Simulation summary

Compound; Symmetry; Method; Result
rhombohedral LiScRh4Ga2(10-17) slab; R-3m; r2SCAN; specific surface energy 2.02 J m⁻²
monoclinic Li4Ca2MgSi2N6; C2/m; HSE06; calculated E_g (direct) 4.63 eV